Calculations on the NbMoSi(10-10) surface (P-62m, hexagonal) (11.9 Å film) with HSE06 hybrid DFT (remark: doubtful: it includes the strain energy of another functional's geometry) yield an E_surf of 2.98 J m⁻². With DFT-LDA, we obtain for the Nb2Mo(001) surface (I4/mmm, tetragonal) (14.6 Å film) (remark: doubtful: it includes the strain energy of another functional's geometry) an E_surf of 2.96 J m⁻². Calculations on the (010) surface of iron(II) pyrophosphate (Fe2P2O7) (C2/m, monoclinic) (11.9 Å film) with MACE-MPA-0 (machine-learned potential) (remark: doubtful: the cells may differ in a second way, such as a distortion that only some of them made, so their differences needn't come from the stated change) yield an E_surf of 0.80 J m⁻². Calculations on the PbSn4Se5(100) surface (C2/m, monoclinic) (18.3 Å film) with r2SCAN meta-GGA (remark: doubtful: the cells may differ in a second way, such as a distortion that only some of them made, so their differences needn't come from the stated change) yield an E_surf of 0.25 J m⁻². Calculations on the (0001) surface of Pd2Sn3 (P63/mmc) (13.0 Å film) with WC (remark: doubtful: it includes the strain energy of another functional's geometry) yield an E_surf of 0.95 J m⁻². Calculations on the (010) surface of SrRh2B2 (Fddd) (7.0 Å film) with PET-OMat-S (machine-learned potential) yield an E_surf of 1.30 J m⁻². With DFT (PBEsol), we obtain for the (100) surface of BaAg3In (I4mm) (10.0 Å film) an E_surf of 0.70 J m⁻². Calculations on the Y2Ni2Cu3(100) surface (C2/m, monoclinic) (13.2 Å film) with SevenNet-l3i5 (machine-learned potential) yield an E_surf of 0.96 J m⁻². With DFT (PBEsol), we obtain for the (010) surface of YAsSe (Pnma) (3.9 Å film) an E_surf of 0.70 J m⁻². Calculations on the Zr2AuAg(100) surface (I4/mmm, tetragonal) (10.6 Å film) with optB88-vdW (remark: doubtful: it includes the strain energy of another functional's geometry) yield an E_surf of 1.60 J m⁻². Calculations on the Fr2BiF6(10-11) surface (P-3m1, trigonal) (7.6 Å film) with r2SCAN+SOC (remark: doubtful: it includes the strain energy of another functional's geometry) yield an E_surf of 0.16 J m⁻². Calculations on the BaAg2HfSe4(100) surface (I222, orthorhombic) (10.0 Å film) with DFT-LDA (remark: doubtful: it includes the strain energy of another functional's geometry) yield an E_surf of 0.54 J m⁻². With DFT (PBEsol), we obtain for the Hg2Zn3Te5(100) surface (I-4m2, tetragonal) (8.8 Å film) an E_surf of 0.25 J m⁻². With DFT (PBEsol), we obtain for the (100) surface of InAl2N3 (Imm2) (9.6 Å film) an E_surf of 1.96 J m⁻². Calculations on the LaPt4CuGa2(11-20) surface (R-3m, rhombohedral) (8.5 Å film) with r2SCAN meta-GGA yield an E_surf of 1.37 J m⁻². Calculations on the (001) surface of CrAl8 (I4/mmm) (3.9 Å film) with PET-OMat-S (machine-learned potential) yield an E_surf of 1.14 J m⁻².